Simulation summary

When cubic Be7Ni (Fm-3m, cubic) is calculated with r2SCAN meta-GGA, the volume is 8.2 Å³ per atom.
We ran HSE06 hybrid DFT on GdTiNbO6 (Pna21) and found that its calculated least direct gap is 4.67 eV.
We ran r2SCAN meta-GGA on tetragonal C3NSc2Ta2 (I4/mmm, tetragonal) and found that its width of the hyperbolic range of photon energy is 0.00 eV, its chroma C* is 3, its lightness L* is 67, its redness a* is -1, its yellowness b* is -3 and its least plasma energy over polarisations is 4.94 eV.
We ran r2SCAN meta-GGA on monoclinic F2Mo3O6 (P2/m, monoclinic) (wavelength: 555, thickness: 200) and found that its contrast of the reflectance between polarisations at 555 nm is 15 points.
When the (100) surface of PtN2 (Pa-3) is calculated with r2SCAN meta-GGA, the work function is 4.86 eV.
We ran Boltzmann equation in r2SCAN on cubic Ba3InLaP4 (P-43n, cubic) (temperature: 300) and found that its mean lattice thermal conductivity at 300 K by the Boltzmann equation in r2SCAN is 0.59 W/(m K), its lattice thermal conductivity in its worst direction at 300 K by the Boltzmann equation in r2SCAN is 0.59 W/(m K), its ratio of the best direction's lattice thermal conductivity to the worst's at 300 K by the Boltzmann equation in r2SCAN is 1.00, its mean width of the phonons, as a share of their frequency, in r2SCAN at 300 K is 4.2 % and its share of the lattice thermal conductivity that is tunnelling between modes in r2SCAN at 300 K is 47 %.
We ran r2SCAN meta-GGA on tetragonal Ag3Al10Na4Si4 (P4/nmm, tetragonal) and found that its volume is 19.1 Å³ per atom.
When inverse trirutile Cr2WO6 (P42/mnm) is calculated with r2SCAN+U, the bulk modulus is 233 GPa.
When trigonal trifluorophosphine oxide (P-3m1, trigonal) is calculated with BSE on r2SCAN, the linear dichroism of the P K edge is 1.71 Mb and the depth of the P K edge's first peak under the conduction band by the Bethe-Salpeter equation is 3.5 eV.
When monoclinic Ge4S7Se (C2/c, monoclinic) is calculated with r2SCAN+rVV10, the lowest optical vibration at Γ is -8 cm⁻¹ and the highest vibration at Γ, with the longitudinal shift is 434 cm⁻¹.
We ran r2SCAN+rVV10 on Mg2ScS3 (P63/mmc) and found that its density is 2.98 g/cm³, its energy above competing phases is 40 meV/atom, its cohesive energy is 4.66 eV/atom and its states at Fermi level is 0.19 per eV per atom.
We ran r2SCAN meta-GGA on orthorhombic Al2O5Si (Cmc2_1, orthorhombic) and found that its net magnetic moment is 0.00 μB per atom.